DFT results

formula; space group; case; theory; remark; result
cubic Mg2 O1 Sc6; #225; Mn_Mg center, substitution level 1/8; HSE12; -; "net spin moment of the cell 0.629 μB; largest spin moment on one atom 4.470 μB"
CaAu2Al; Pnma; (100) surface, 11.2 Å film; DFT (LDA); -; work function 4.2 eV
Ru2Co3Ni2; R3m; (11-20) surface, 5.1 Å film; DFT-PBEsol; -; calculated band gap 0.0 eV
Pb3O4; P42/mbc; Na substituting for Pb (6-fold site), 1 in 12; DFT (r2SCAN); -; substitution energy 2.8 eV
YNiP2; I-4m2; Se substituting for P, 1 in 18; DFT (r2SCAN); -; "lattice constant a 3.819 Å; lattice constant c 9.163 Å; mean distance from the doped site to its 3 nearest neighbours 2.399 Å; change in volume per atom 0.857 %"
B2 NiMn; #221; Li_Mn center, substitution level 1/16; r2SCAN+rVV10; -; substitution energy 0.5 eV
tetragonal In1 La2 Pd3 Sn4; #115; neutral Va_Sn center (site 2 of 3), 30 atoms per supercell, pure elements as reference; AM05; doubtful: it includes the strain energy of another functional's geometry; formation energy 2.3 eV
Cd3Zn3Te3SSe2; Cm; -; hybrid DFT (HSE06); -; energy of mixing from Cd3Zn3S4Se2 and Cd3Zn3Te4Se2 in the Cm structure 20.14 meV/atom